Computed values

[HSE06 on r²SCAN geometries] amorphous 1:3:2 indium-gallium-zinc oxide, Zn atom (bonded to 4 O; 3.35 Å from the defect) at an O vacancy (charge +2; the missing O was bonded to 3 Ga; nearest metals Ga at 1.7 Å, Ga at 1.9 Å, Zn at 3.1 Å, Zn at 3.3 Å and Ga at 3.4 Å) (remark: such values missed their lab check; a learned potential made the glass; includes a lasting rearrangement of the glass): zinc-67 quadrupolar coupling C_Q = 21.5 MHz
[LAK on r²SCAN geometries] a-InGaZnO₄ obtained at a quenching rate of 3 K ps⁻¹, Zn atom (bonded to 4 O; 3.31 Å from the defect) at an O vacancy (charge +2; the missing O was bonded to 2 In and 1 Ga; nearest metals In at 2.5 Å, In at 2.6 Å, Ga at 2.6 Å, Ga at 3.2 Å and Zn at 3.2 Å) (remark: such values missed their lab check; a learned potential made the glass): zinc-67 quadrupolar coupling C_Q = -22.6 MHz
[HSE06 on r²SCAN geometries] amorphous 1:1:2 indium-gallium-zinc oxide, Zn atom (bonded to 4 O; 3.49 Å from the defect) at an O vacancy (charge 0; the missing O was bonded to 1 Ga and 2 Zn; nearest metals Ga at 1.5 Å, Zn at 1.6 Å, Zn at 2.0 Å, Zn at 3.5 Å and Zn at 3.6 Å) (remark: such values missed their lab check; a learned potential made the glass; the sign means little, as η is near 1): zinc-67 quadrupolar coupling C_Q = 23.9 MHz
[LAK on r²SCAN geometries] amorphous 1:1:4 indium-gallium-zinc oxide, Zn atom (bonded to 4 O; 3.63 Å from the defect) at interstitial H (charge -1; as a hydroxyl; nearest metals Zn at 2.5 Å, Zn at 2.5 Å, Zn at 2.5 Å, Zn at 2.6 Å and Zn at 3.1 Å) (remark: such values missed their lab check; a learned potential made the glass; metals trap two of the electrons, and in HSE06 such forms are almost never as stable as charge +1): zinc-67 quadrupolar coupling C_Q = -16.3 MHz
[LAK on r²SCAN geometries] a-InZnO (In:Zn = 1:1), Zn atom (bonded to 4 O; 2.97 Å from the defect) at an O vacancy holding one H (charge -1; as H on metal; the missing O was bonded to 3 In and 1 Zn; nearest metals In at 1.7 Å, In at 2.3 Å, In at 2.5 Å, In at 2.5 Å and Zn at 3.5 Å) (remark: such values missed their lab check; a learned potential made the glass; it may ionize in a larger cell; metals trap two of the electrons, and in HSE06 such forms are almost never as stable as charge +1; the sign means little, as η is near 1): zinc-67 quadrupolar coupling C_Q = 15.7 MHz
[LAK on r²SCAN geometries] a-GaZnO (Ga:Zn = 1:5), Zn atom (bonded to 4 O; 3.56 Å from the defect) at an O vacancy holding two H (charge +2; as one H on metal and a hydroxyl; the missing O was bonded to 2 Ga and 1 Zn; nearest metals Ga at 1.4 Å, Zn at 1.9 Å, Ga at 2.3 Å, Zn at 3.6 Å and Zn at 3.6 Å) (remark: such values missed their lab check; a learned potential made the glass; includes a lasting rearrangement of the glass): zinc-67 quadrupolar coupling C_Q = -29.2 MHz
[LAK on r²SCAN geometries] amorphous 5:1:3 indium-gallium-zinc oxide, Zn atom (bonded to 4 O at 1.91 to 2.20 Å), quenched structure 1, no defects (remark: such values missed their lab check; a learned potential made the glass): zinc-67 quadrupolar coupling C_Q = 33.3 MHz
[HSE06 on r²SCAN geometries] amorphous 2:1:3 indium-gallium-zinc oxide, Zn atom (bonded to 4 O; 2.10 Å from the defect) at an O vacancy (charge +2; the missing O was bonded to 1 In, 1 Ga and 2 Zn; nearest metals Zn at 2.1 Å, Zn at 2.1 Å, In at 2.4 Å, Ga at 2.6 Å and In at 3.0 Å) (remark: such values missed their lab check; a learned potential made the glass): zinc-67 quadrupolar coupling C_Q = 21.6 MHz
[HSE06 on r²SCAN geometries] a-GaZnO (Ga:Zn = 1:1), Zn atom (bonded to 4 O; 3.28 Å from the defect) at interstitial H (charge -1; as a hydroxyl; nearest metals Zn at 2.3 Å, Ga at 2.3 Å, Ga at 2.5 Å, Ga at 3.2 Å and Zn at 3.3 Å) (remark: such values missed their lab check; a learned potential made the glass; it may ionize in a larger cell; metals trap two of the electrons, and in HSE06 such forms are almost never as stable as charge +1; includes a lasting rearrangement of the glass): zinc-67 quadrupolar coupling C_Q = -4.0 MHz
[r²SCAN] amorphous 10:1:1 indium-gallium-zinc oxide, Zn atom (bonded to 5 O; 3.64 Å from the defect) at interstitial H (charge +1; as a hydroxyl; nearest metals Zn at 2.2 Å, In at 2.5 Å, In at 2.6 Å, In at 2.7 Å and In at 2.9 Å) (remark: such values missed their lab check; a learned potential made the glass): zinc-67 quadrupolar coupling C_Q = 19.8 MHz, asymmetry parameter η of the electric field gradient tensor = 0.71
[r²SCAN] amorphous In-Ga-Zn oxide (In:Ga:Zn = 3:1:2), Zn atom (neighbours O at 1.87, 1.92, 2.00 and 2.02 Å; nearest metal Zn at 2.86 Å; 2.52 Å from the defect) at interstitial H (charge +1; as a hydroxyl; nearest metals Zn at 2.5 Å, In at 2.5 Å, Zn at 2.7 Å, In at 2.8 Å and Ga at 3.5 Å) (remark: such values missed their lab check; a learned potential made the glass; includes a lasting rearrangement of the glass): zinc-67 quadrupolar coupling C_Q = -25.2 MHz, asymmetry parameter η of the electric field gradient tensor = 0.64
[HSE06 on r²SCAN geometries] a-InZnO (In:Zn = 1:5), Zn atom (neighbours O at 1.86, 1.93 and 1.96 Å; nearest metal Zn at 2.85 Å; 3.99 Å from the defect) at interstitial H (charge +1; as a hydroxyl; nearest metals Zn at 2.3 Å, Zn at 2.4 Å, Zn at 2.4 Å, Zn at 2.5 Å and Zn at 2.9 Å) (remark: such values missed their lab check; a learned potential made the glass; includes a lasting rearrangement of the glass): zinc-67 quadrupolar coupling C_Q = 50.8 MHz, asymmetry parameter η of the electric field gradient tensor = 0.43
[LAK on r²SCAN geometries] a-InZnO (In:Zn = 1:3), Zn atom (bonded to 4 O; 3.99 Å from the defect) at an O vacancy holding two H (charge 0; as two H on metals; the missing O was bonded to 3 In and 1 Zn; nearest metals In at 2.1 Å, Zn at 2.1 Å, In at 2.2 Å, In at 2.6 Å and Zn at 2.9 Å) (remark: such values missed their lab check; a learned potential made the glass): zinc-67 quadrupolar coupling C_Q = -11.4 MHz
[LAK on r²SCAN geometries] amorphous 1:3:6 indium-gallium-zinc oxide, Zn atom (bonded to 4 O; to 6 O without the defect; 3.92 Å from the defect) at an O vacancy (charge 0; the missing O was bonded to 1 Ga and 3 Zn; nearest metals Zn at 1.5 Å, Zn at 1.6 Å, Zn at 1.9 Å, Ga at 2.6 Å and Zn at 3.1 Å) (remark: such values missed their lab check; a learned potential made the glass; includes a lasting rearrangement of the glass): zinc-67 quadrupolar coupling C_Q = 23.5 MHz
[LAK on r²SCAN geometries] amorphous In-Ga-Zn oxide (In:Ga:Zn = 2:1:2), Zn atom (neighbours O at 1.98, 2.02 and 2.08 Å; H at 1.59 Å; nearest metal Ga at 2.78 Å; 1.59 Å from the defect) at an O vacancy holding two H (charge 0; as two H on metals; the missing O was bonded to 2 In, 1 Ga and 1 Zn; nearest metals Zn at 1.9 Å, In at 2.2 Å, Ga at 2.3 Å, In at 2.6 Å and Zn at 3.1 Å) (remark: such values missed their lab check; a learned potential made the glass; includes a lasting rearrangement of the glass): zinc-67 quadrupolar coupling C_Q = 31.1 MHz, asymmetry parameter η of the electric field gradient tensor = 0.50
[HSE06 on r²SCAN geometries] amorphous 5:1:6 indium-gallium-zinc oxide, Zn atom (bonded to 5 O; to 4 O without the defect; 3.63 Å from the defect) at an O vacancy holding one H (charge -1; as H on metal; the missing O was bonded to 2 In and 2 Zn; nearest metals In at 1.6 Å, In at 1.9 Å, In at 2.5 Å, Zn at 2.5 Å and Zn at 2.8 Å) (remark: such values missed their lab check; a learned potential made the glass; it may ionize in a larger cell; metals trap two of the electrons, and in HSE06 such forms are almost never as stable as charge +1; includes a lasting rearrangement of the glass; the sign means little, as η is near 1): zinc-67 quadrupolar coupling C_Q = -13.5 MHz